First-principles data

At the HISS level, a neutral interstitial H atom (H(i)) in ScCoZn (P31m, no. 157) (simulation box of 27 atoms) shows a density of states within about 0.4 eV of the Fermi level of 0.515 states/eV per atom.

According to optB86b-vdW, substitutional W on the Nb site (W(Nb)) in niobium digermanide (NbGe2) (P3_212, no. 153) (1/9 substitution) has a density of states within about 0.4 eV of the Fermi level of 0.358 states/eV per atom.